DFT results

Ru(0001)-p(2×2)-O (θ = 1/4, hcp sites), surface Ru atom (bonded to O and 9 Ru, and to Cl of the adsorbate; 1.1 Å below the adsorbate-free surface's top heavy atom; one of 2 alike) beside reacted MoCl5 (split into Cl4Mo (on Ru) and Cl (on Ru)), surface coverage 0.99 nm⁻²; RPBE ΔSCF on r2SCAN+rVV10 geometries (remark: its lab check passed, but had no case like this; other products may be lower); core-level Ru 3d5/2 binding energy (from the Fermi level, calibrated to one measured line): 280.17 eV; core-level Ru 3d5/2 binding-energy shift (relative to the substrate's own line): 0.18 eV